Computed values

formula	space group	functional	remark	DOS within ~0.2 eV of E_F [states/eV per atom]	mean Fermi speed [10⁵ m/s]	electron spin polarization in an energy window around E_F [%]	highest spin magnetic moment among all atomic sites [μ_B]
PtCoRhV	Pmmm	MS-PBEl	doubtful	0.589	3.283	-74.84	1.584